DFT results

At the r²SCAN level, Vac_Ba^{0} (site 1 of 2) in Ba3Fe2BiO9 [P-3m1, #164] (30-atom cell) shows a largest shift of a host atom of 0.221 Å.